Task: estimate the DFT (r2SCAN) result for K2TaSnO6 [Fm-3m, #225].
Answer: mean density of states in a window of roughly ±0.4 eV centred on EF 0.493 states/eV per atom

Task: estimate the WC result for B2 TiRu [Pm-3m, #221].
Answer: mean density of states in a window of roughly ±0.4 eV centred on EF 0.295 states/eV per atom

Task: estimate the DFT (r2SCAN) result for Sc2Co3Ga [P63/mmc].
Answer: unit-cell parameter a 4.937 Å, c-axis lattice parameter 8.263 Å, ρ_calc 6.407 g cm⁻³, mean distance to the closest neighbouring atom 2.575 Å and shortest interatomic distance 2.379 Å

Task: estimate the DFT (r2SCAN) result for Mg substituting for Zn (next to 3 S and 1 Te) in Zn3S2Te [R3m] (1 in 12).
Answer: ΔE_sub -1.37 eV

Q: What does DFT (PBEsol) give for ScZrSi [P4/nmm, #129]?
A: The volume per atom is 19.8 Å³/atom.

Q: What does DFT (r2SCAN) give for VPdAu [I4mm, #107] (remark: without LO-TO splitting)?
A: The ω_max(Γ) is 265 cm⁻¹.

Q: What does rVV10 give for CoPdNi2(110) [P4/mmm, #123] (9.1 Å film)?
A: The mean density of states in a window of roughly ±0.2 eV centred on EF is 1.303 states/eV per atom, the spin polarization P close to the Fermi level is -71.55 % and the largest local spin magnetic moment μ_spin is 1.915 Bohr magnetons.

Q: What does hybrid DFT (HSE06) give for CsICl6 [R-3m]?
A: The calculated maximum bandgap in the neighbourhood of the Fermi energy is 3.063 eV and the calculated HOMO-LUMO gap is 3.063 eV.

Task: estimate the MACE-MPA-0 (machine-learned potential) result for N substituting for O (site 3 of 3) in Lu2Ge2O7 [C2/m] (1 in 21).
Answer: ΔE_sub 4.71 eV

Q: What does hybrid DFT (HSE06) give for the (100) surface of Ni5Ge [Cmmm] (10.6 Å film)?
A: The calculated bandgap energy is 0.00 eV.

Task: estimate the DFT (LDA) result for a 2D sheet of AsSe2 [C2/m, #12] (3 layers).
Answer: electron affinity χ 4.39 eV

Q: What does r2SCAN+D4 give for a neutral Se interstitial in SbSe [C2/m] (36-atom cell, Sb-rich) (remark: doubtful: it includes the strain energy of another functional's geometry)?
A: The formation enthalpy is 0.89 eV.

Q: What does DFT (LDA) give for Co3NiB4 [Cm] (remark: doubtful: it includes the strain energy of another functional's geometry)?
A: The CoB–NiB mixing energy (Cmcm endmembers as reference) is -5.355 meV atom⁻¹.

Task: estimate the DFT (r2SCAN) result for a neutral P vacancy (site 3 of 8) in In3GaP4 [R3m, #160] (48-atom cell).
Answer: largest local spin magnetic moment μ_spin 0.111 Bohr magnetons

Task: estimate the r2SCAN+SOC result for BaCaN4 [C2, #5].
Answer: mean density of states in a window of roughly ±0.4 eV centred on EF 0.470 states/eV per atom

Task: estimate the DFT (PBEsol) result for Ti on the Yb site in C15 YbCo2 (12.5% Ti) (remark: doubtful).
Answer: unit-cell parameter a 6.831 Å and ⟨dNN⟩ (dopant site, 16-fold coordination) 2.810 Å

Q: What does hybrid DFT (HSE06) give for Sr3Au2Sn4 [C2/m]?
A: The volume per atom is 28.8 Å³/atom.

Task: estimate the DFT (PBEsol) result for a (11-20) thin film of SrPtAs (about 11 Å thick (on the ordered crystal's own axes), with Na for the outermost Sr).
Answer: work function Φ 4.27 eV

Q: What does DFT (LDA) give for a neutral Mo vacancy in WMoO4 [P-6m2, #187] (under +2% of biaxial strain in the (0001) plane, 24-atom cell, from the pure elements) (remark: doubtful: it includes the strain energy of another functional's geometry)?
A: The formation enthalpy is 6.38 eV.

Q: What does OFR2 give for neutral antisite Ag on the Au sublattice (next to 8 Ag and 4 Au) in Au3Ag2 [P4/m, #83] (30-atom cell)?
A: The mean density of states in a window of roughly ±0.4 eV centred on EF is 0.259 states/eV per atom.

Q: What does mBEEF give for a (010) thin film of CrPt5 (about 12 Å thick)?
A: The net magnetization is 0.49 μ_B/atom.

Q: What does DFT (r2SCAN) give for BaLaCuS3(010) [P21/m, #11] (4.1 Å film)?
A: The ionisation energy is 4.24 eV.

Q: What does DFT (r2SCAN) give for In on the Sn site in Ti4C2GeSn [P-6m2, #187] (1 in 4)?
A: The unit-cell parameter a is 3.124 Å, the c-axis lattice parameter is 13.35 Å, the ⟨dNN⟩ (dopant site, 12-fold coordination) is 3.046 Å and the volume change per atom is 0.112 %.

Q: What does HSEsol give for Na4SnSe4(001) [P-421c, #114] (10.9 Å film) (remark: doubtful: it includes the strain energy of another functional's geometry)?
A: The surface energy per unit area is 0.35 J/m^2.

Task: estimate the HISS result for Ba2YS3 [P-3m1, #164].
Answer: mean density of states in a window of roughly ±0.2 eV centred on EF 0.272 states/eV per atom

Q: What does DFT (r2SCAN) give for Ti2SnN [R3m]?
A: The volume per atom is 14.3 Å³/atom.

Task: estimate the PET-MAD-S 1.6 (machine-learned potential) result for Zr8In4AlGa3 [I4/mmm, #139].
Answer: G_VRH 45.34 GPa, E_Hill 117.0 GPa, maximum phonon frequency at Γ (simulation cell) 318.3 cm⁻¹, Zr2InAl–Zr2InGa mixing energy (P4/mmm endmembers as reference) -0.652 meV atom⁻¹, Voigt-Reuss-Hill Poisson ratio ν_VRH 0.290 and longitudinal sound velocity vl (polycrystalline) 4.594 km s⁻¹

Task: estimate the hybrid DFT (HSE06) result for MgCd2O3(010) [Cc, #9] (10.4 Å film).
Answer: electron affinity χ 4.04 eV

Task: estimate the PET-MAD-S 1.6 (machine-learned potential) result for ZrTiTe3 [P21/m, #11].
Answer: lowest ω_opt(Γ) (< 0 if imaginary) 64.46 cm⁻¹

Task: estimate the hybrid DFT (HSE06) result for Cr3Se8 [R-3].
Answer: largest local spin magnetic moment μ_spin 2.991 Bohr magnetons

Q: What does AM05 give for LaYGa2Al2 [P-3m1, #164]?
A: The mean density of states in a window of roughly ±0.4 eV centred on EF is 0.578 states/eV per atom.

Q: What does DFT (r2SCAN) give for SrCoAsO6(11-20) [P312, #149] (4.9 Å film)?
A: The largest local spin magnetic moment μ_spin is 1.162 Bohr magnetons.